DFT results

bare monoclinic WO3(001), ordered monolayer of the carboxylic acid C19H38O2 (R-COOH → RCOO* + H*, R = octadecyl, H* on a surface anion), 1.84 molecules per nm², 1 per cell by optB88-vdW on rev-vdW-DF2 geometries (remark: this kind of calculation missed its lab check; such changes were mostly too negative; protons moved, so the layer isn't quite the equation's product) → Φ_coated − Φ_uncoated (step in E_vac at zero band bending) -1.29 eV
pristine TiN(100), ordered monolayer of the carboxylic acid C13H10O2 (R-COOH → RCOO* + ½ H2, R = biphenyl-4-yl), 3.2 molecules/nm², 2 per cell by optB88-vdW on rev-vdW-DF2 geometries (remark: this kind of calculation missed its lab check; such changes were mostly too negative; noisy by about 0.05 eV) → ΔΦ 0.15 eV
pristine Ag(111), ordered monolayer of the carboxylic acid C19H38O2 (R-COOH → RCOO* + ½ H2, R = octadecyl), 3.97 molecules/nm², 2 per cell by r2SCAN+rVV10 on rev-vdW-DF2 geometries (remark: this kind of calculation missed its lab check; such changes were mostly too negative) → ΔΦ -0.11 eV
pristine W(110), ordered monolayer of the carboxylic acid C3H6O2 (R-COOH → RCOO* + ½ H2, R = ethyl), 4.72 molecules/nm², 1 per cell by rev-vdW-DF2 (remark: this kind of calculation missed its lab check; such changes were mostly too negative) → ΔΦ -2.14 eV
(-111) face of bare monoclinic HfO2, ordered monolayer of the thiol C6H5F9S (R-SH → RS* + H*, R = 1H,1H,2H,2H-perfluorohexyl, H* on a surface anion), 2.29 molecules/nm², 1 per cell by r2SCAN+rVV10 on rev-vdW-DF2 geometries (remark: this kind of calculation missed its lab check; such changes were mostly too negative) → Φ_coated − Φ_uncoated (step in E_vac at zero band bending) -0.49 eV
bare (0001)-oriented α-Al2O3 substrate, ordered monolayer of the carboxylic acid C9H18O2 (R-COOH → RCOO* + H*, R = octyl, H* on a surface anion), 3.41 molecules/nm², 2 per cell by rev-vdW-DF2 (remark: this kind of calculation missed its lab check; such changes were mostly too negative) → Φ_coated − Φ_uncoated (step in E_vac at zero band bending) -0.78 eV
pristine Au(111), ordered monolayer of the carboxylic acid C5H10O2 (R-COOH → RCOO* + ½ H2, R = butyl), 5.49 molecules/nm², 2 per cell by r2SCAN+rVV10 on rev-vdW-DF2 geometries (remark: this kind of calculation missed its lab check; such changes were mostly too negative; without the herringbone reconstruction) → ΔΦ -0.87 eV
bare Cu(111), ordered monolayer of the phosphonic acid C8H19O3P (R-PO(OH)2 → RPO3* + H2, R = octyl), 4.55 molecules per nm², 1 per cell by BEEF-vdW on rev-vdW-DF2 geometries (remark: this kind of calculation missed its lab check; such changes were mostly too negative) → ΔΦ -0.95 eV
pristine anatase TiO2(101), ordered monolayer of the thiol C6H6S (R-SH → RS* + H*, R = phenyl, H* on a surface anion), 5.17 molecules/nm², 2 per cell by r2SCAN+rVV10 on rev-vdW-DF2 geometries (remark: this kind of calculation missed its lab check; such changes were mostly too negative) → Φ_coated − Φ_uncoated (step in E_vac at zero band bending) -0.85 eV
(-111) face of bare monoclinic ZrO2, ordered monolayer of the phosphonic acid C4H11O3P (R-PO(OH)2 → RPO3H* + H*, R = butyl, H* on a surface anion), 2.25 molecules/nm², 1 per cell by rev-vdW-DF2 (remark: this kind of calculation missed its lab check; such changes were mostly too negative; protons moved, so the layer isn't quite the equation's product) → Φ_coated − Φ_uncoated (step in E_vac at zero band bending) -1.04 eV
pristine Mo(110), ordered monolayer of the thiol C12H23F3S (R-SH → RS* + ½ H2, R = 12,12,12-trifluorododecyl), 4.09 molecules/nm², 2 per cell by r2SCAN+rVV10 on rev-vdW-DF2 geometries (remark: this kind of calculation missed its lab check; such changes were mostly too negative) → ΔΦ -0.68 eV
bare Co(0001), ordered monolayer of the alkyne C6H10 (R-C≡CH → RCC* + ½ H2, R = butyl), 3.81 molecules per nm², 1 per cell by r2SCAN+rVV10 on rev-vdW-DF2 geometries (remark: this kind of calculation missed its lab check; such changes were mostly too negative) → ΔΦ -1.23 eV